Simulation summary

[r2SCAN] ScCuAu (space group I4mm): wavelength of the reflectance dip = 660 nm, minimum reflectance of the dip = 42 %